Computed values

r2SCAN+rVV10 with HSE06 band edges predicts that Pnnm RuSb2(110) on F-43m SiC(110) has a valence band offset of the film with respect to the substrate of 0.764 eV and a conduction band offset of the film with respect to the substrate of -0.938 eV. r2SCAN+rVV10 with HSE06 band edges predicts that the magnesium hydroxide/PtSeS vdW heterojunction (remark: this method failed a lab check: barrier for holes) has a valence band offset of the bottom layer with respect to the top layer of -0.911 eV. r2SCAN+rVV10 with HSE06 band edges gives cubic potassium hydride (110) on top of orthorhombic cesium lead bromide (010) a valence band offset of the film with respect to the substrate of -1.10 eV and a conduction band offset of the film with respect to the substrate of 1.74 eV. r2SCAN+rVV10 predicts that a film of tungsten(100) [Im-3m] on cubic hafnium nitride (100), fit 2 has a work of separation per unit area of 3.23 J/m2, a shortest interatomic distance across the interface of 2.47 Å and a work function difference (film minus the substrate) of 2.01 eV. r2SCAN+rVV10 gives I4/mmm Tb2O2Te(101) on Fm-3m CaF2(111) a work of separation per unit area of 0.639 J/m2, a shortest interatomic distance across the interface of 2.31 Å and an interface dipole barrier of -0.216 eV. r2SCAN+rVV10 gives a film of cubic copper(111) on trigonal zirconium disulfide (0001) a shortest interatomic distance across the interface of 2.25 Å and an interface dipole barrier of -0.339 eV. r2SCAN+rVV10 predicts that a gold(001)/lanthanum scandate (001) stack has an interfacial separation of 2.23 Å. r2SCAN+rVV10 gives Pnma Ir3Si4(100) on Cmcm NbB(111) a work of separation per unit area of 4.23 J/m2, a shortest interatomic distance across the interface of 2.00 Å and a work function difference (film minus the substrate) of 0.634 eV. r2SCAN+rVV10 with HSE06 band edges gives the hexagonal tungsten carbide (10-10)/cubic potassium hydride (100) contact (remark: this method failed a lab check: a barrier's change between two metals on one substrate) an electron barrier height of 3.94 eV and a hole barrier height of 0.567 eV. r2SCAN+rVV10 predicts that R-3m Tl2O(0001) on R-3m RbErS2(0001) has a work of separation per unit area of 0.233 J/m2, a shortest interatomic distance across the interface of 3.62 Å and an interface dipole barrier of 2.21 eV. r2SCAN+rVV10 with HSE06 band edges gives tetragonal copper aluminum disulfide (101) on top of hexagonal zinc oxide (11-20) a valence band offset of the film with respect to the substrate of 1.19 eV and a conduction band offset of the film with respect to the substrate of 1.80 eV. r2SCAN with HSE06 band edges gives Ti5Si3 on AlAs(001) (remark: this method failed a lab check: a barrier's change between two contacts on one III–V crystal; this method failed a lab check: a barrier's change between two nitrides or other such compounds on Si or Ge) an electron barrier height of 0.917 eV and a hole barrier height of 1.08 eV. r²SCAN gives MnFeGa in Pnma a shear modulus of 70 GPa and an elastic modulus (E) of 178 GPa. r2SCAN+U gives NiGeTeO6 in P42nm a smallest supercell area matching sapphire(0001) to within 2% of 143 Å² and a film strain on (0001) sapphire in the best-matching simple epitaxial relationship of 8.6 %. r2SCAN+rVV10 gives a film of cubic neodymium monotelluride (100) on cubic aluminum arsenide (100) (remark: this method failed a lab check: work of separation) a work of separation per unit area of 1.07 J/m2. r2SCAN+rVV10 gives a film of cubic cobalt monosilicide (110) on hexagonal Ti3Se4(10-10) a shortest interatomic distance across the interface of 2.29 Å.